| compound | symmetry | case | method | shortest sulfur-tantalum distance [Å] | off-centre distance of sulfur from the closest ideal tantalum site (vacated) [Å] | S jump distance [Å] |
|---|---|---|---|---|---|---|
| Ta | P42/mnm | S_{i} migration, highest-energy transition state for [001] diffusion, S with 6 Ta nearest neighbours, displaced host Ta | DFT (r2SCAN) | 2.22 | 1.53 | 1.67 |